[PET-OMAD-S (machine-learned potential)] orthorhombic AlGa2P3 [Imm2]: cell volume per atom = 20 Å3/atom
[MACE-MPA-0 (machine-learned potential)] ZnCd3O4 [P-43m], +0.75% uniaxial strain along [001]: cell volume per atom = 16 Å3/atom